Computed values

1. a free-standing (110) film of 6 cation layers cut from rutile (P42/mnm) GeO2, 2×1 cell, bare, doped with 2 N for O and 1 O vacancy per 36 Å² cell, dopants in the middle layers: r²SCAN+rVV10 (remark: not checked against measurements; the k-mesh can miss a band edge) mean IE of the two faces 8.07 eV, E_vac − E_CBM averaged over both faces 6.21 eV, calculated bandgap energy (counting any surface states) 1.9 eV
2. amorphous In-Ga mixed oxide with a molar In-to-Ga ratio of 1:2, O atom (neighbours Ga at 1.90 Å (which has 5 O), In at 2.04 Å (6 O), In at 2.07 Å (5 O); 3.62 Å from the defect) at an O vacancy (charge 0; the missing O was bonded to 1 In and 2 Ga; nearest metals Ga at 1.4 Å, Ga at 2.0 Å, In at 2.1 Å, Ga at 3.4 Å and Ga at 3.4 Å): LAK with a full core hole on r²SCAN geometries (remark: such values missed their lab check; a learned potential made the glass) O K-edge XAS onset shift vs. the same atom in the defect-free structure -0.26 eV, shift in the center of gravity of the O K-edge absorption relative to the same atom without the defect 0.44 eV
3. BN (F-43m), B on N's site, charge +3, spin 1/2, about C1 symmetry, nucleus: N with 4 B at 1.55 to 1.58 Å, 2.02 Å from the atom with the most spin: r²SCAN on HSE06 geometries (remark: this charge is never the stable one) ¹⁴N quadrupole coupling constant e²qQ/h 0.80 MHz, local spin population from Voronoi analysis 0.107 electrons
4. reaction Hf(CH3O)(MeCp)2(NH2)* + H* → Hf(MeCp)2(NH2)* + CH3OH* on Hf/N-terminated HfN(100): rev-vdW-DF2 (remark: this method missed its lab check; the barrier may be too low, as DFT didn't follow the whole path; the barrier may be far too high, as the path may not begin at the reactant's lowest pose) activation barrier with respect to the separately adsorbed reactants 3.12 eV
5. wurtzite GaN (P63mc), Mn–H complex (Mn_{Ga}–H_{i}), charge +1, spin 2, about Cs symmetry, nucleus: Ga with 4 N at 1.94 to 1.97 Å, 3.34 Å from the atom with the most spin, mean of 2 alike: PBEsol on HSE06 geometries C_Q(⁶⁹Ga) 6.92 MHz, local spin population from Voronoi analysis 0.013 electrons
6. ScCl2(H2O)–OSc(OH)2(H2O) + H2O (aqueous Sc–O cleavage, Sc2O3 cluster model), hydrolysis in pure water, 3 additional explicit water molecules: PBE0-D3(BJ)/SMD//B3LYP-D4 (remark: this method missed its lab check; the metal has fewer neighbors than in many solids, so may react far more easily than its film; the metal may hold too few waters; ωB97M-V's barriers on metals are below measured ones; forms with a further bridge, which can be much lower, were left out) Δ‡G at 25 °C (greatest increase from the reactants or any preceding local minimum) 49.9 kJ mol⁻¹, log10 of the pseudo-first-order Eyring rate constant per bond in s⁻¹ at 25 °C in pure water 4.1
7. subsurface O (interstitial) at stepped Rh(211), most favorable subsurface site in the top 2.15 Å for the most weakly adsorbed atom at a coverage of 9.9 O atoms per nm² (7 per supercell), the rest left on the surface: rev-vdW-DF2 (remark: metastable, as a structure with another adatom moved lies lower) perpendicular height of oxygen measured from the outermost atoms of the clean surface -1.09 Å, minimum O–Rh interatomic distance 1.96 Å, distance d_O–O to the nearest neighbouring O of the overlayer 2.74 Å, q_Bader(O) -0.83 e
8. clean (001) surface of GaAs in the c(4×4)α reconstruction, reaction Si2H6(g) → SiH3* + SiH3* (dissociative adsorption; SiH3 goes to the Ga atom and SiH3 to the As atom) at the two atoms of one dimer (bare Ga and bare As), the block's central dimer, A_cell = 1.28 nm²: transition-state theory on r²SCAN+rVV10 (remark: this method missed its lab check on barriers) log10 of the number of barrier crossings per second per free site from the gas at 1 Torr, 400 °C -3.5, log10 of the number of barrier crossings per second per free site from the gas at 1 Torr, 550 °C -2.4, log10 of the number of barrier crossings per second per free site from the gas at 1 Torr, 700 °C -1.7, log k (base 10, s⁻¹) referenced to the adsorbed state, T = 400 °C 3.7, log k (base 10, s⁻¹) referenced to the adsorbed state, T = 550 °C 5.4, log k (base 10, s⁻¹) referenced to the adsorbed state, T = 700 °C 6.5
9. Al(C2H5)3 on Al-terminated θ-CuAl2(001) with 8.2 preadsorbed Cl atoms per nm², slab area 1.46 × 10⁻¹⁴ cm² per cell: rev-vdW-DF2 (remark: a rough estimate, and no saddle) penetration barrier through the adlayer, relative to the gas-phase molecule 0.21 eV
10. cerium-doped ZrO2 in the polar Pca2_1 phase, Ce on 12.5% of cation sites, uniform cation-plane-crossing switching path through Pbcm (oxygen crosses), (001) film, ε_biax = 0%, one quasirandom Zr28Ce4O64 cell: HSE06 on r²SCAN+rVV10 geometries calculated bandgap energy (at the transition state) 3.8 eV
11. non-crystalline In–Ga–Zn oxide with [In]:[Ga]:[Zn] = 2:1:2, O atom (bonded to 2 Ga and 2 Zn; 3.22 Å from the defect) at an O vacancy holding one H (charge +1; as H on metal; the missing O was bonded to 2 In and 1 Zn; nearest metals In at 2.1 Å, Zn at 2.5 Å, Zn at 2.6 Å, In at 2.7 Å and Zn at 3.2 Å): HSE06 on r²SCAN geometries (remark: such values missed their lab check; a learned potential made the glass) C_Q (e²qQ/h) of ¹⁷O 1.73 MHz
12. α-cristobalite SiO2(101) surface with 4.9 single silanol groups/nm², reaction O-Zr(NEtMe)3* + H2O + H2O → O-Zr(NEtMe)2(OH)* + HNEtMe + H2O (co-reactant's ligand exchange; following O-H* + Zr(NEtMe)4 → O-Zr(NEtMe)3* + HNEtMe; the grafted Zr is bonded to one O and one OH of the surface), simulation box cross-sectional area: 1.63 nm2: r²SCAN+rVV10 (remark: other bonds change too) μ_z(TS) − μ_z(initial surface) per cell with z pointing out of the surface 0.41 e Å
13. pristine monoclinic ZrO2(-111), C atom (in C4H9S; bonded to 2 H, C and S) of reacted BuSH (split into C4H9S (on Zr) and H (on O)), coverage = 0.75/nm2: r²SCAN ΔSCF on r²SCAN+rVV10 geometries (remark: its lab check passed, but had no case like this; other products may be lower) binding energy E_b of the carbon 1s level with respect to the vacuum level of the surface without adsorbates (calibrated to one measured line) 289.94 eV
14. InSb (F-43m) with C on 3.12% of the Sb sites (4.5×10²⁰ cm⁻³), periodic array of neutral dopants, at the undoped r2SCAN+rVV10 lattice: r²SCAN (remark: not checked against measurements) SOC correction to E_V − E_F in a rigid-band model of the pristine host at equal hole density 0.161 eV
15. zincite (ZnO), Na–Na complex (Na_{Zn}–Na_{Zn}), charge -1, spin 1/2, about Cs symmetry, nucleus: Na with 4 O at 2.15 to 2.25 Å, part of the defect, 2.25 Å from the atom with the most spin: DD-PBE0 on HSE06 geometries ²³Na quadrupolar coupling constant C_Q 4.28 MHz, local spin population from Voronoi analysis 0.004 electrons
16. interstitial oxygen near the interface between amorphous HfO2 and the underlying amorphous In2O3, amorphous HfO2 layer, 3.1 Å away from interface 1, bonded to 3 hafnium atom(s) when the charge is 0 and 3 when it is -2: HSE06 (remark: one site in one model; includes a wider rearrangement of the stack; the defect moves or rebonds away from this site; not converged with the cell's size; its depth differs with its charge; this method missed its lab check) U_eff (q = -1) -1.58 eV
17. reaction AlH(N(CH3)2)2* → AlH(N(CH3)2)* + N(CH3)2* on Al-terminated Ni2Al3(10-11): r²SCAN+rVV10//rev-vdW-DF2 (remark: this method puts whole depositions too far uphill) reaction energy E_rxn, non-interacting separate adsorbates 0.12 eV
18. wurtzite AlN (P63mc), B on Al's site next to Hf on Al's site, charge 0, spin 1/2, about C1 symmetry: DD-PBE0 on HSE06 geometries net spin magnetization summed over all Al sites 0.28 electrons, net spin magnetization summed over all B sites 0.03 electrons, net spin magnetization summed over all Hf sites 0.40 electrons, net spin magnetization summed over all N sites 0.30 electrons
19. InAl3As4 (P-43m), Ca on In's site, an ordered alloy, with the pure elements as reservoirs: HSE06 (remark: not checked against measurements) ΔH_f (E_F = E_VBM + E_g/2) -0.08 eV, energetically most favorable charge state, Fermi level halfway between VBM and CBM -1 e, E_form at the VBM (q = -1) 1.00 eV
20. CuAu-I ordered In0.5Ga0.5As (P-4m2), C–Te complex (C_{As}–Te_{As}), layer-by-layer In/Ga ordering on (001) in place of the nearly random real alloy, charge q = 0, Cs-symmetric: PBEsol at r²SCAN's lattice ⟨d(C–Ga)⟩ (defect C, 2 neighbors, 64-site cell, 1 k-point) 2.021 Å
21. isolated slab with 3 metal-atom layers built from bulk ferroelectric Pca21 Hf0.5Zr0.5O2 in the (111) orientation, polar direction c, Hf/Zr/Hf/Zr plane sequence, each surface loses 4 O per 45 Å² cell and gains 2 F per O lost: one-shot HSE06 on r²SCAN+rVV10 orbitals and geometries (remark: not checked against measurements; includes the effect of the field from its faces' net charge; it may have no barrier to the lower form; only metastable) surface excess energy per unit area, averaged over the top and bottom surfaces and referenced to the crystal and free HF and H2O at 0 K -0.833 J m⁻², energy with respect to the bulk monoclinic (P21/c) phase and isolated HF and H2O molecules at 0 K -327.2 meV per cation
22. reaction (EtCp)* → CH3CH2CCHCHCHCH* on Co/Si-terminated CoSi2(110): rev-vdW-DF2 (remark: this method missed its lab check) energy barrier for the surface reaction from the adsorbed initial state 0.79 eV
23. polar orthorhombic (Pca21) Hf0.75Zr0.25O2 with Si on 3.12% of the cation sites, stress-free, one quasi-random Hf23Zr8SiO64 cell, uniform polarization reversal through the tetragonal structure: GGA-PBEsol (remark: the same calculation in r2SCAN+rVV10 missed its lab check; the tetragonal structure is distorted; real films switch at far lower fields) intrinsic coercive field from max. dE/dP along the path, forward switching 12.8 MV/cm, intrinsic E_c from the steepest slope of the path (backward) 11.5 MV/cm
24. monoclinic Hf0.5Zr0.5O2, space group P21/c, with Sn substituted on 6.25% of the cation sublattice, epitaxially strained to the (111) plane of the polar phase at -2% biaxial strain, in its own lowest-energy orientation, single Hf15Zr15Sn2O64 SQS: LDA (remark: not checked against measurements; the monoclinic phase is strongly distorted) calculated bandgap energy (counting any defect levels) 4.0 eV